First-principles data

## Cu2Li3 (Fmmm, #69)
BEEF-vdW results
DOS within ~0.4 eV of E_F: 0.360 states/eV per atom

## HgGa3Ni2Co2 (Fmmm, #69)
rev-vdW-DF2 results
DOS within ~0.4 eV of E_F: 0.627 states/eV per atom
DOS spin polarization near E_F: -11.14 %
largest atomic spin magnetic moment: 0.696 μB